DFT results

With GGA-PBEsol, we obtain for PbCrF4 (space group C2/m) a hole effective mass mh* harmonically averaged over directions of 3.598 m_0, a polycrystalline shear modulus in the Voigt-Reuss-Hill approximation of 20.09 GPa, a Hill-averaged Young's modulus of 52.80 GPa, a maximum atom-resolved spin moment of 3.612 μ_B, a Hill-averaged Poisson ratio of 0.314 and a longitudinal sound velocity vl (polycrystalline) of 3.521 km s⁻¹.
With SCAN+rVV10, we obtain for MnAl2Ge (space group Cmcm) (+3% equibiaxial strain in (010), other strain components zero) a N(E) within ~0.2 eV of EF of 0.281 states/eV per atom, a spin polarisation of the electronic states near the Fermi level of 1.43 % and a maximum atom-resolved spin moment of 1.092 μ_B.
With r²SCAN, we obtain for SrMn7O12 (space group Im-3) (biaxially strained by -3% in the (001) plane) a mean atomic volume of 9.8 Å^3/atom.
With r²SCAN, we obtain for ScMn2Al5 (space group I4/mmm) (biaxially strained by +1.6% in the (001) plane) an ε⊥ (normal to the (001) plane) of -0.867 %.
Calculations on LaPt5As (space group P4/mmm) with LAK (remark: doubtful: it includes the strain energy of another functional's geometry) yield a ΔEf of -0.66 eV/atom.
Calculations on Ga4Al3NAs6 (space group R3m) with r²SCAN yield a ΔEf of -0.44 eV/atom.
Calculations on Cd2Zn3SeSTe3 (space group Cm) with HSE yield a calculated E_gap of 1.06 eV.
Calculations on TaTi5Pt2 (space group P-4m2) with HSE yield a mean atomic volume of 16.0 Å^3/atom.
With r²SCAN, we obtain for YPdAu4 (space group F-43m) a N(E) within ~0.2 eV of EF of 0.531 states/eV per atom and an energy relative to the R3m phase of 61.53 meV atom⁻¹.
With PBEsol+D3(BJ), we obtain for BaHTeI (space group P6_3mc) (remark: doubtful: it includes the strain energy of another functional's geometry) a ΔEf of -1.08 eV/atom.
Calculations on Sc3Sb2Te (space group C2/c) with MACE-MPA-0 (machine-learned potential) yield a ΔEf of -1.04 eV/atom.
Calculations on EuSrTi2O6 (space group I-42m) (P = 4 GPa) with HSE yield a magnetic moment per atom of 0.70 μ_B/atom.
With r²SCAN, we obtain for BaCu2Ga5 (space group Immm) a bulk modulus of 67 GPa.
With DFT-LDA, we obtain for calcite-type MnCO3 (under uniaxial strain of -1% in the [0001] direction) a me* of 1.54 m_0.
Calculations on Ag4C4N4Te3S (space group Pm) (+4.5% biaxial strain in the (001) plane, other dimensions held) with GGA-PBEsol (remark: doubtful) yield an imaginary part of the refractive index at 589 nm of 0.177.
Calculations on CuPd4Se (space group C2/m) with GGA-PBEsol yield a bulk modulus of 169 GPa.
With r²SCAN, we obtain for Pb2ZnSnS4 (space group Pmm2) a R at 589 nm of 39.62 %, a refractive index n (λ = 589 nm) of 3.901, an imaginary part of the refractive index at 589 nm of 1.351, a refractive index n (λ = 193 nm) of 1.212 and an imaginary part of the refractive index at 193 nm of 1.883.
With GGA-PBEsol, we obtain for UAuCu4 (space group F-43m) (under uniaxial strain of +0.8% in the [001] direction) (remark: not the ground state; doubtful: the run may have ended in a false, metastable or unconverged electronic or spin state) a ρ of 13.26 g/cm3, an average nearest-neighbour interatomic distance of 2.601 Å, a smallest first-neighbour distance of uranium of 2.904 Å, a longest U–neighbour distance in the first coordination sphere of 3.038 Å and a strain averaged over the two transverse directions of -0.415 %.
With MACE-MPA-0 (machine-learned potential), we obtain for Fe5RhPt2 (space group P3m1) an elastic stiffness constant C44 of 29.00 GPa, a Hill-averaged Poisson ratio of 0.384, a longitudinal sound velocity vl (polycrystalline) of 4.219 km s⁻¹, an aggregate shear-wave velocity VS of 1.830 km s⁻¹ and a Debye temperature derived from elastic moduli of 258.2 K.
With HSE, we obtain for Ta4Rh (space group I4/m) a N(E) within ~0.2 eV of EF of 0.523 states/eV per atom.
With rev-vdW-DF2, we obtain for ordered AlI0.5Br0.5 (space group C2/m) a me* of 0.51 m_0.
Calculations on Nb4Ga4BiSb3 (space group I4mm) with r²SCAN yield a ΔEf of -0.25 eV/atom.
Calculations on GaAl6Sb4As3 (space group R3m) (-1.5% biaxial strain in the (0001) plane) with HSE yield a calculated direct gap Eg,dir of 1.100 eV, an E(ε) − E(0) of 5.418 meV atom⁻¹ and an average of the two in-plane principal stresses (tension taken as positive) of -2.449 GPa.
Calculations on hexagonal Co3N (-1.5% equibiaxial strain in (11-20), other strain components zero) with HSE yield a magnetic moment per atom of 0.99 μ_B/atom.